DFT results

- amorphous HfO$_{2}$ surface with an OH density of 6.7 nm⁻², reaction [C4H9S]* + HfCpCl3 → Cl* + [C4H9S]Hf(C5H5)Cl2 (HfCpCl3 = trichloro(cyclopentadienyl)hafnium) at a full inhibitor layer of butanethiol (bound by BuSH + OH* → C4H9S* + H2O; 3.3 per nm²), cell footprint 1.19 nm², gas pressure set to 10 Pa: transition-state theory on r2SCAN+rVV10 (remark: not checked against measurements; from a constrained structure, not a true saddle; in the adsorbed product the ligand only bridges to the surface; one patch of a glass that a learned potential made; the constraint may raise the top; the products lie above the transition state; with estimated vibrations) log10(k_−1/s⁻¹) for the reverse step at 250 °C 9.3
- methylated amorphous SiO2 (a model of SiOCH), with 2.8 Si-CH3 and 1.4 OH per nm², bis(hexafluoroacetylacetonato)copper adsorbed on a full inhibitor layer of (dimethylamino)trimethylsilane (bound by SiMe3(NMe2) + H* → SiC3H9* + C2H7N; 0.7 per nm²), 1.45 nm² cell: transition-state theory on optB88-vdW//r2SCAN+rVV10 (remark: not checked against measurements; crowded by its periodic images; one patch of a glass that a learned potential made; the slab may have a lower form; with estimated vibrations) Arrhenius parameter E$_{a}$ of molecular desorption at 250 °C 1.24 eV, decadic logarithm of the molecular desorption rate constant in s⁻¹ at 150 °C 3.7, decadic logarithm of the molecular desorption rate constant in s⁻¹ at 250 °C 6.6, decadic logarithm of the molecular desorption rate constant in s⁻¹ at 350 °C 8.5
- TiN(111) surface with 1 ML of NH at the lattice positions of the next N layer, reaction N-H* + Ru(dmbd)(CO)3 → N-Ru(CO)3(dmbd·H)* (Ru(dmbd)(CO)3 = tricarbonyl(2,3-dimethylbutadiene)ruthenium), lateral cell area: 0.93 nm²: RPBE//r2SCAN+rVV10 (remark: not checked against measurements; the path was followed in a higher electronic state) E(adsorbed products) − E(separated reactants), with the surface annealed 1.93 eV
- clean W(110) surface, reaction W(CO)6 → W(CO)5* + CO* at a full inhibitor layer of butanethiol (bound by BuSH → C4H9S* + ½ H2; 6.1 per nm²), less one molecule per cell,, lateral cell area: 1.48 nm²: rev-vdW-DF2//r2SCAN+rVV10 (remark: not checked against measurements; a structure isn't fully relaxed; the reference layer relaxed to a lower form; the top may be a constrained point on the way into the layer; the true top may be higher) transition-state energy relative to the separated reactants 2.35 eV, change in transition-state energy due to the inhibitor (inhibited − uninhibited, most favorable site on each) 6.97 eV
- clean Ru(10$\bar{1}$0) surface, reaction MoO2Cl2 → MoOCl2* + O* at a full inhibitor layer of aniline (bound by aniline → C6H6N* + ½ H2; 3.3 per nm²), lateral cell area: 0.92 nm²: r2SCAN+rVV10 (remark: an unconfirmed saddle; r2SCAN+rVV10's magnetism here may be an artefact; the inhibitors move aside, over an unknown barrier) TS bond length of the reacting Mo–O pair 2.69 angstrom, TS bond length of the reacting Mo–Ru pair 2.55 angstrom, TS bond length of the reacting O–Ru pair 2.03 angstrom
- bare Cu(111), reaction Cu(dmap)2 → C10H23CuN2O2* + H* (by C-H scission; Cu(dmap)2 = bis(1-dimethylamino-2-propoxo)copper), 1.48 nm² cell: r2SCAN+rVV10 QTAIM charge of the reacting Cu atom at the transition state 0.06 e, QTAIM charge of the reacting C atom at the transition state 0.79 e, QTAIM charge of the reacting H atom at the transition state -0.23 e